DFT results

At the rev-vdW-DF2 level, SiH2Cl2 adsorbed on Mo(110) (remark: some starts fell apart, so it may be short-lived) shows a change in zero-point energy upon adsorption of -0.06 eV, an adsorbate net charge from Bader charge analysis of -0.83 e, a work function change upon adsorption at one adsorbate per 1.12 nm² of 0.23 eV and a maximum harmonic vibrational wavenumber of the adsorbate of 1546 cm^-1.